Calculated properties

Within scalar-relativistic Hartree-Fock, an isolated pair of neutral Ba and W atoms (lowest electronic state found, relative to the separate atoms) (remark: not checked against measurements) is found to have an interaction energy at a separation of 0.4 Å of 8698.3 eV, an interaction energy at a separation of 0.45 Å of 6022.3 eV, an interaction energy at a separation of 0.5 Å of 4321.3 eV, an interaction energy at a separation of 0.6 Å of 2387.9 eV, an interaction energy at a separation of 0.7 Å of 1377.8 eV and an interaction energy at a separation of 0.8 Å of 824.4 eV.
the isolated neutral Rb–Os diatomic system (lowest electronic state found, relative to the separated-atom limit) was studied in scalar-relativistic Hartree-Fock (remark: not checked against measurements; lacks spin-orbit coupling, which matters here), where its interaction energy at a separation of 1.8 Å equals 9.867 eV, its interaction energy at a separation of 2 Å equals 5.243 eV, its interaction energy at a separation of 2.2 Å equals 2.997 eV, its interaction energy at a separation of 2.4 Å equals 1.790 eV and its interaction energy at a separation of 2.6 Å equals 1.085 eV.